DFT results

Formula; System; Functional; Remark; Segregation energy at the most stable site, relative to the most stable site in bulk Ir (negative = bound) [eV]
Al at the Σ9 (114)[11̄0] symmetric tilt boundary in face-centred cubic Ir; segregant areal density 0.8 nm^-2; r2SCAN; "this method missed its lab check; a lower structure may exist"; -0.36